Computed values

Within HSE06 (partly with r²SCAN force constants) + T-matrix and Boltzmann transport, Ti_Si in c-Si (defect conc. 1E20/cm³, charge 0) (remark: the same calculation in r2SCAN missed its lab check; from a small supercell, whose images affect the defect strongly) is found to have an average phonon-defect scattering rate at 1 THz due to the mass difference only of 0.013 ns⁻¹, an average phonon-defect scattering rate at 1.5 THz due to the mass difference only of 0.075 ns⁻¹, an average phonon-defect scattering rate at 2 THz due to the mass difference only of 0.29 ns⁻¹, an average phonon-defect scattering rate at 3 THz due to the mass difference only of 3.2 ns⁻¹, an average phonon-defect scattering rate at 4 THz due to the mass difference only of 21 ns⁻¹ and an average phonon-defect scattering rate at 6 THz due to the mass difference only of 15 ns⁻¹.

Within r²SCAN + T-matrix and Boltzmann transport, S_Ge in diamond-cubic Ge in Fd3̄m (defect conc. 1E20/cm³, charge 0) (remark: this method missed its lab check; rough, as its electronic state depends on the k-points; sensitive to a small gap between the defect's levels) is found to have an average phonon-defect scattering rate at 0.5 THz due to the mass difference only of 0.0033 ns⁻¹, an average phonon-defect scattering rate at 1 THz due to the mass difference only of 0.056 ns⁻¹, an average phonon-defect scattering rate at 1.5 THz due to the mass difference only of 0.34 ns⁻¹, an average phonon-defect scattering rate at 2 THz due to the mass difference only of 2.2 ns⁻¹, an average phonon-defect scattering rate at 3 THz due to the mass difference only of 13 ns⁻¹ and an average phonon-defect scattering rate at 4 THz due to the mass difference only of 13 ns⁻¹.

Mn_Ga in hexagonal GaN (defect density 1e20 cm-3, -1 charge state, 5 unpaired spins, electron-phonon scattering not included) was studied in HSE06 (partly with r²SCAN force constants) + T-matrix and Boltzmann transport (remark: the same calculation in r2SCAN missed its lab check on dopants that give free carriers; leaves out scattering by the defect's spin or reorientation), where its average phonon-defect scattering rate at 1 THz due to the mass difference only equals 0.0019 ns⁻¹, its average phonon-defect scattering rate at 1.5 THz due to the mass difference only equals 0.010 ns⁻¹, its average phonon-defect scattering rate at 2 THz due to the mass difference only equals 0.033 ns⁻¹, its average phonon-defect scattering rate at 3 THz due to the mass difference only equals 0.19 ns⁻¹, its average phonon-defect scattering rate at 4 THz due to the mass difference only equals 0.87 ns⁻¹ and its average phonon-defect scattering rate at 6 THz due to the mass difference only equals 6.8 ns⁻¹.

Ga on Zn's site in wurtzite ZnO in P63mc (charge +1, no free-carrier scattering, 1e20 defects/cm³) was studied in PBEsol (partly with r²SCAN force constants) + T-matrix and Boltzmann transport (remark: the same calculation in r2SCAN missed its lab check on dopants that give free carriers; the longest shear waves are probably too slow), where its average phonon-defect scattering rate at 0.5 THz due to the mass difference only equals 5.6e-05 ns⁻¹ and its average phonon-defect scattering rate at 1 THz due to the mass difference only equals 0.00089 ns⁻¹.